DFT results

DD-RSH-CAM predicts that Be on Hf's site in monoclinic HfO2 [P21/c] has a transition level ε(2+/+) measured from the VBM of 1.98 eV.